Crystal; System; Method; Remark; W 4f7/2 binding energy (referenced to the Fermi level, calibrated to one measured line) [eV]; W 4f7/2 relative binding energy (substrate line set to zero) [eV]; Initial-state term of ΔE_B(W 4f7/2) relative to the substrate line [eV]; Final-state term of ΔE_B(W 4f7/2) relative to the substrate peak [eV]
adsorbate-free W (110) facet; "surface W atom (bonded to 10 W, and to C of the adsorbate; 0.1 Å above the adsorbate-free surface's top heavy atom; one of 2 alike) beside intact adsorbed CoCp(CO)2, adsorption density 0.88 nm⁻²"; r2SCAN ΔSCF on r2SCAN+rVV10 geometries; "its lab check passed, but had no case like this; at best metastable, as a reacted form is lower"; 31.37; -0.02; 0.13; -0.15